formula & symmetry & system & functional & remark & result & measured \\
\hline
rhombohedral Gd$_3$CdO & R-3m, No. 166 & uniaxial strain ε = -3% along [0001] & r2SCAN & - & volume 22.3 Å³ per atom & - \\
TaTi3C4 & Pm-3m & - & PET-MAD-S 1.6 (machine-learned potential) & - & longitudinal speed of sound in a polycrystal 8.077 km/s; transverse speed of sound in a polycrystal 4.888 km/s; elastic Debye temperature 735.2 K & - \\
monoclinic Hg$_2$MgS$_3$ & Cc, No. 9 & - & r2SCAN & - & electron effective mass 0.14 electron masses & - \\
rhombohedral KBrI$_6$ & R-3m, No. 166 & - & PBEsol & - & lattice constant a 12.16 Å; lattice constant c 8.672 Å; density 3.952 g/cm³; mean distance to the nearest neighbour 2.903 Å & - \\
Be3CdS4 & P-43m & - & PBEsol & - & volume 16.6 Å³ per atom & - \\
trigonal Ti$_2$Co$_3$Si & P-3m1, No. 164 & - & PBEsol+SOC & - & density of states within about 0.2 eV of the Fermi level 0.819 states/eV per atom; largest spin moment on one atom 0.938 μB; largest orbital moment on one atom, in size 0.036 μB & - \\
hexagonal Sn$_2$Mo & P6$_2$22, No. 180 & - & PBEsol & - & formation energy -0.06 eV per atom & - \\
hexagonal ZnSnTe$_2$ & P6$_3$mc, No. 186 & - & HSE06 & doubtful: it includes the strain energy of another functional's geometry & formation energy -0.32 eV per atom & - \\
SrPtF6 & Fm-3m & +4.5% biaxial strain in the (001) plane, other dimensions held & PBEsol & doubtful & hole mass (harmonic mean over directions) 7.132 m_e & - \\
cubic MoNb & Pm-3m, No. 221 & - & LDA & - & formation energy -0.13 eV per atom & - \\
tetragonal Ti$_2$ZrPb$_3$O$_9$ & P4/mmm, No. 123 & - & r2SCAN & - & hole mass (harmonic mean over directions) 0.463 m_e & - \\
cubic ZnRh$_2$Nb & Fm-3m, No. 225 & - & RPA@r2SCAN & - & formation energy -0.51 eV per atom & - \\
tetragonal AgRbC$_2$ & P4$_2$/mmc, No. 131 & in the CsAgC$_2$ lattice & HSE06 & - & calculated smallest direct gap 3.656 eV & - \\
tetragonal RhCo$_4$Ir$_3$ & P4mm, No. 99 & at 3 gigapascals & r2SCAN & - & volume 12.5 Å³ per atom & - \\
trigonal Al$_2$Cu$_2$MgCa & P-3m1, No. 164 & - & HSE06 & - & density of states within about 0.2 eV of the Fermi level 0.306 states/eV per atom & - \\
C10H6Tl2F4N4 & C2/m & - & N12 & doubtful & hole mass (harmonic mean over directions) 2.579 m_e & - \\
rhombohedral ordered Sn$_{0.5}$Ge$_{0.5}$Sc$_2$Se$_4$ & R3m, No. 160 & - & LDA & - & calculated smallest direct gap 0.892 eV & - \\
trigonal Al$_{10}$WTi & P312, No. 149 & (0001) plane strained biaxially by +1% & PBEsol & - & strain normal to the (0001) plane -0.544 % & - \\
triclinic C$_{46}$H$_{26}$Br$_6$N$_8$O$_{12}$ & P-1, No. 2 & - & SOGGA & doubtful & electron effective mass 7.28 electron masses & - \\
trigonal Mn$_2$CaSb$_2$ & P-3m1, No. 164 & in the CaMn$_2$Bi$_2$ lattice & PBEsol & - & calculated band gap 0.00 eV & - \\
NiPbH6 & R-3m & - & r2SCAN & - & hole mass (harmonic mean over directions) 0.587 m_e; shear modulus (Hill average) 26.44 GPa; Young's modulus (Hill average) 66.75 GPa; Poisson's ratio (Hill average) 0.262; longitudinal speed of sound in a polycrystal 3.641 km/s & - \\
stannite-type ZnAg$_2$GeS$_4$ & - & - & r2SCAN & - & density 4.673 g/cm³; mean distance to the nearest neighbour 2.329 Å; lattice constant a 5.322 Å; lattice constant c 12.10 Å; mean distance from the S site to its 4 nearest neighbours 2.419 Å & a = 5.746, c = 10.332 Å (Cu2FeSnS4 type, powder XRD); ZnAg2GeS4 (tetragonal): density 4.6799 g/cm³ (calculated from X-ray cell) \\
rhombohedral Be$_4$Mg$_3$S$_3$Te$_4$ & R3m, No. 160 & - & r2SCAN & - & density 3.691 g/cm³; mean distance to the nearest neighbour 2.361 Å; lattice constant a 3.989 Å; lattice constant c 70.10 Å; mean distance from the Mg site to its first shell of neighbours 2.588 Å & - \\
trigonal Pt$_2$VSe$_5$Te & P3m1, No. 156 & - & rVV10 & - & formation energy -0.37 eV per atom & - \\
UAu2Si2 & I4/mmm & - & PBEsol & - & volume 17.8 Å³ per atom & - \\
monoclinic NbBiSr$_2$O$_6$ & C2/m, No. 12 & - & LDA & doubtful: it includes the strain energy of another functional's geometry & formation energy -2.98 eV per atom & - \\
monoclinic Cu$_{11}$Al & C2/m, No. 12 & - & PBEsol & - & bulk modulus 163 GPa & - \\
Cs2NaP & P63/mmc & - & r2SCAN & - & calculated smallest direct gap 0.793 eV & - \\
Hf3RuRh2 & P4/mmm & at 8 GPa & PBEsol & - & density of states within about 0.2 eV of the Fermi level 0.732 states/eV per atom & - \\
scrutinyite-type SnO$_2$ & - & - & HSE12s & - & onset of strong absorption (10 per μm) 5.253 eV; reflectance at 589 nm 9.841 %; refractive index at 589 nm 1.914; extinction coefficient at 589 nm 0.000; refractive index at 193 nm 2.148; extinction coefficient at 193 nm 0.318 & SnO2 (P42/mnm): refractive index 1.997 (at 589 nm) \\
VTaS4 & P-1 & - & r2SCAN & - & density 5.405 g/cm³; mean distance to the nearest neighbour 2.289 Å; lattice constant a 7.995 Å; lattice constant b 8.005 Å; lattice constant c 8.817 Å & - \\
tetragonal Hf$_3$Sr$_4$O$_{10}$ & I4/mmm, No. 139 & at 10 gigapascals & r2SCAN & - & lattice constant a 4.026 Å; lattice constant c 28.52 Å; density 7.516 g/cm³; mean distance to the nearest neighbour 2.152 Å; shortest distance from Hf to its first shell of neighbours 2.013 Å; longest distance from Hf to its first shell of neighbours 2.042 Å & - \\